Simulation summary

Calculations on the (11-20) surface of Nb3MoAl2C2 (space group P3m1) (6.1 Å film) with HSE06 hybrid DFT yield a density of states N(E) averaged over approximately E_F ± 0.2 eV of 0.403 states/eV per atom.